When Sr2ZnAs (space group Amm2) is calculated with r2SCAN+rVV10, the imaginary dielectric function ε2 (interband only) at 3 eV is 8.3 and the imaginary dielectric function ε2 (interband only) at 5 eV is 5.7. We ran r2SCAN meta-GGA on Mn7GaN2 (space group P4/mmm) and found that its μ_0M_s is 0.92 T and its spin polarisation at the Fermi level is -45 %. Measurements on Mn3.5Ga0.5N (alloy, perovskite, Pm-3m) find a saturation moment per atom of 0.143 μB (0 K).